Computed values

C3H6Cl6Si3 in P-1, no. 2, under 2 GPa pressure
functional: r2SCAN+D3(BJ)-ATM
mh* (harmonic average over directions): 2.704 mₑ